Ce2HfN2S2 (I4/mmm) / MACE-MPA-0 (machine-learned potential) / VRH shear modulus G 66.31 GPa / VRH Young's modulus 162.8 GPa / C<sub>11</sub> 217.3 GPa / C<sub>12</sub> 65.37 GPa / C<sub>13</sub> 33.38 GPa / C<sub>33</sub> 201.1 GPa
Hf<sub>2</sub>SnSe<sub>4</sub>Te<sub>2</sub> (No. 12), using the Hf<sub>2</sub>TiSe<sub>4</sub>Te<sub>2</sub> cell parameters / HSE06+D3(BJ) / computed energy band gap 0.00 eV